At the r²SCAN+rVV10//rev-vdW-DF2 level, the surface reaction Al(CH3CH(CH2)CH3)[MeC(NMe)2]* → Al(CH3CH(CH2)CH3)* + MeC(NMe)2* on NiAl(110) terminated by Al and Ni (Me-amd: N,N'-dimethylacetamidinate) (remark: the same calculation in rev-vdW-DF2 missed its lab check; the saddle has no imaginary mode on a rigid slab) shows an activation energy from the adsorbed reactant of 0.55 eV.
According to rev-vdW-DF2, the surface reaction Ta(CH3)2Cl2_ads → Ta(CH3)Cl2_ads + CH3_ads on TaSi2(10-12), Si termination (remark: this method missed its lab check; the surface itself rearranges; the saddle has no imaginary mode on a rigid slab; the saddle is mainly another motion than the bond's breaking) has an activation energy from the adsorbed reactant of 0.26 eV.
According to optB88-vdW//rev-vdW-DF2, Ru(C2H4)* → Ru* + C2H4* on the Ru(10-11) surface (remark: the same calculation in rev-vdW-DF2 missed its lab check; DFT didn't follow the whole path) has an activation energy from the adsorbed reactant of 0.44 eV.
At the optB88-vdW//rev-vdW-DF2 level, the reaction cyclo[CCCHCHCHCH]* → cyclo[CCCCHCHCH]* + H* on Al-terminated Al3Ti(110) (remark: the same calculation in rev-vdW-DF2 missed its lab check) shows an activation energy from the adsorbed reactant of 1.72 eV.